DFT results

* cleavage of the In–As bond by HBr in water for the InCl2(H2O)-AsH2 cluster model of InAs, explicit solvation by 3 extra waters, 1 molar etchant in preassociated form, bond from metal to entering group formed first: ωB97M-V/C-PCM//B3LYP-D4 (remark: this method missed its lab check; includes the metal's uptake of water; the metal may hold too few waters) Gibbs energy ΔG of the post-reactive complex relative to the reactants at infinite separation (25 °C) -20.0 kJ mol⁻¹
* the aqueous cleavage of the Zr-O bond of Zr(OH)2F-OZr(OH)3 (a cluster model of ZrO2) by HF2⁻, 3 further explicit waters, etchant at 1 mol/L, a path on which the metal first binds the new group: ωB97M-V/C-PCM//B3LYP-D4 (remark: this method missed its lab check; includes the metal's uptake of water; the metal may hold too few waters; forms with a further bridge, which can be much lower, were left out) Gibbs energy ΔG of the post-reactive complex relative to the reactants at infinite separation (25 °C) -204.9 kJ mol⁻¹
* the aqueous cleavage of the Si-N bond of Si(NH2)2-NH in the ring Si(NH2)2NH(SiH2NH) (a cluster model of silicon nitride) by water (helped by H3PO4), 3 further explicit waters, etchant at 1 mol/L, associative path: ωB97M-V/C-PCM//B3LYP-D4 (remark: this method missed its lab check) Gibbs energy ΔG of the post-reactive complex relative to the reactants at infinite separation (25 °C) -135.7 kJ mol⁻¹
* the aqueous cleavage of the Si-O bond of Si(CH2SiH3)(OH)2-OSiH3 (a cluster model of a low-k film or a silane's monolayer) by HF2⁻, 3 further explicit waters, etchant at 1 mol/L, associative path: LC-ωPBE-D3(BJ)/SMD//B3LYP-D4 (remark: this method missed its lab check) Gibbs energy ΔG of the post-reactive complex relative to the reactants at infinite separation (25 °C) 20.1 kJ mol⁻¹
* aqueous Si-O scission with the HF/H3O⁺ pair as the etchant (Si(OSiH3)(OH)F-OSiH3 cluster for SiO2), 3 more waters included explicitly, 1 mol dm⁻³ etchant with its components already associated, proceeds associatively: LC-ωPBE-D3(BJ)/SMD//B3LYP-D4 (remark: this method missed its lab check) Gibbs energy ΔG of the post-reactive complex relative to the reactants at infinite separation (25 °C) 30.2 kJ mol⁻¹
* aqueous-phase rupture of the Ga–N linkage in Ga(OH)2(H2O)-NHGa(OH)2(H2O), a cluster mimicking GaN, by HF2⁻ in the presence of NH4⁺, explicit solvation by 3 extra waters, 1 molar etchant in preassociated form, bond from metal to entering group formed first: PBE0-D3(BJ)/SMD//B3LYP-D4 (remark: this method missed its lab check; includes the metal's uptake of water; the metal may hold too few waters; forms with a further bridge, which can be much lower, were left out) Gibbs energy ΔG of the post-reactive complex relative to the reactants at infinite separation (25 °C) -43.3 kJ mol⁻¹
* rupture of the Si–N linkage upon HF2⁻ attack on Si(NHSiH3)2F–NHSiH3 (a molecular model of silicon nitride) in aqueous media, 1 M etchant, 3 more waters treated explicitly, associative channel: DLPNO-CCSD(T)/CBS//B3LYP-D4 plus ωB97M-V/SMD solvation (remark: this method missed its lab check) Gibbs energy ΔG of the post-reactive complex relative to the reactants at infinite separation (25 °C) -44.7 kJ mol⁻¹
* cleavage of the Si–O bond by H3PO4 in water for the Si(OSiH3)3-OH cluster model of SiO2, 1 M etchant, 3 more waters treated explicitly, associative channel: PBE0-D3(BJ)/SMD//B3LYP-D4 (remark: this method missed its lab check) Gibbs energy ΔG of the post-reactive complex relative to the reactants at infinite separation (25 °C) 5.7 kJ mol⁻¹
* breaking of the Si-N bond by F⁻(aq) in silicon nitride modeled as the cluster Si(OH)3-NHSi(OH)3, 1 M etchant, 3 more waters treated explicitly, associative channel: ωB97M-V/C-PCM//B3LYP-D4 (remark: this method missed its lab check) Gibbs energy ΔG of the post-reactive complex relative to the reactants at infinite separation (25 °C) -22.5 kJ mol⁻¹
* aqueous-phase Ge-O bond-breaking reaction between the HF2⁻ anion and Ge(OH)3-OH, 1 M etchant, 3 more waters treated explicitly, associative channel: LC-ωPBE-D3(BJ)/SMD//B3LYP-D4 (remark: this method missed its lab check) Gibbs energy ΔG of the post-reactive complex relative to the reactants at infinite separation (25 °C) -2.8 kJ mol⁻¹
* the aqueous cleavage of the Hf-O bond of Hf(OH)3-OAl(OH)2(H2O) (a cluster model of doped or mixed HfO2) by HF2⁻, 3 further explicit waters, etchant at 1 mol/L, a path on which the metal first binds the new group: ωB97M-V/SMD//B3LYP-D4 (remark: this method missed its lab check; includes the metal's uptake of water; the metal may hold too few waters; forms with a further bridge, which can be much lower, were left out) Gibbs energy ΔG of the post-reactive complex relative to the reactants at infinite separation (25 °C) -131.8 kJ mol⁻¹
* Sn-O scission by NH3(aq) in Sn(CH3)(OH)2-OSn(OH)2CH3 (Sn-oxo resist cluster model), with 3 extra explicit water molecules and 1 M etchant, route where the new group first attaches to the metal: ωB97M-V/SMD//B3LYP-D4 (remark: this method missed its lab check; includes the metal's uptake of water; the metal may hold too few waters; forms with a further bridge, which can be much lower, were left out) Gibbs energy ΔG of the post-reactive complex relative to the reactants at infinite separation (25 °C) -7.0 kJ mol⁻¹